DFT results

hybrid DFT (HSE06) predicts that Y2In2Se3S3 in P1 (remark: doubtful: it includes the strain energy of another functional's geometry) has a formation energy referenced to the R3c phases of YInSe3 and YInS3 of 3.170 meV atom⁻¹.